Calculated properties

compound	space group	system	method	remark	result
Hf4Al2CN	P-3m1	neutral N vacancy, 32-atom cell, from the pure elements	PET-OMat-S (machine-learned potential)	-	energy of formation 4.15 eV
Hf<sub>3</sub>TaNb<sub>2</sub>C<sub>6</sub>	P-3m1, No. 164	O<sub>i</sub><sup>0</sup> defect, 36 atoms/cell	GGA-PBE	-	maximum atomic displacement in the host lattice 0.300 Å
T2-MgAl<sub>2</sub>C<sub>2</sub>	P-3m1, No. 164	Cu<sub>Mg</sub> defect, 1-in-9 replacement	r²SCAN	-	cell length a 3.377 Å; c-axis lattice parameter 5.754 Å; mean dopant–neighbour distance over the 12 closest atoms 2.662 Å; lattice volume change on a per-atom basis -0.011 %
Nb<sub>4</sub>InC<sub>3</sub>	P6<sub>3</sub>/mmc, No. 194	Zr<sub>Nb</sub> defect (6-fold site), x_Zr = 12.5%	LDA	-	density of states N(E) averaged over approximately E<sub>F</sub> ± 0.4 eV 0.265 states/eV per atom
SnPt<sub>2</sub>S<sub>6</sub>	-	ultrathin sheet	r²SCAN	-	cell length a 3.584 Å; b lattice parameter 18.53 Å; thickness between the outermost atoms 2.813 Å
Zr<sub>2</sub>TiC<sub>3</sub>	Immm, No. 71	(001) slab, 19.5-Å-thick slab	PET-OMat-S (machine-learned potential)	-	E<sub>surf</sub> 2.83 J m⁻²
LiAgCO3	P21	-	SevenNet-0 (machine-learned potential)	-	volume 12.3 Å³ per atom
BaCuGaP<sub>2</sub>	I-4m2, No. 119	(100) slab, 5.9-Å-thick slab	GGA-PBE	-	mean NN distance 2.500 Å; slab thickness d between the centres of the outermost atoms 4.560 Å; min. internuclear distance 2.277 Å
Al6P2NAs3	P31m	Er substituting for Al (site 1 of 3), 1 in 18	GGA-PBE	-	cell length a 6.602 Å; c-axis lattice parameter 6.432 Å; mean nearest-neighbor distance d<sub>NN</sub> of the dopant site 2.290 Å; lattice volume change on a per-atom basis 1.940 %
monoclinic gallium sesquioxide	-	(100) slab, 6.0-Å-thick slab	RPBE	doubtful: it includes the strain energy of another functional's geometry	E<sub>surf</sub> 0.31 J m⁻²
diamond-cubic germanium	-	(111) slab, H-terminated 16.6 Å slab	HSE	-	valence band maximum below the vacuum level 4.74 eV
Ni2GeSi	Pmm2	(110) surface, 6.9 Å film	PET-OMat-S (machine-learned potential)	-	E<sub>surf</sub> 0.79 J m⁻²